First-principles data

PBEsol run on Fe7Ni (space group Pmmm, orthorhombic), -1% biaxial strain parallel to (100) finished: net magnetization = 2.12 μB/atom
PBEsol run on Fe3GaZn2 (space group P4/mmm, tetragonal) (remark: doubtful) finished: electronic DOS in a window of about ±0.2 eV centered on the Fermi energy = 0.875 states/eV per atom, spin polarization around the Fermi energy = -57.87 %, magnetocrystalline anisotropy per atom (positive favours an easy axis over an easy plane) = -0.005 meV per atom, E_MCA/V (easy axis positive) = -0.072 MJ/m³